DFT results

tetragonal Pd₂PtAg in No. 123 | PBEsol+SOC (remark: without LO-TO splitting) | highest Γ-point phonon frequency: 205 cm-1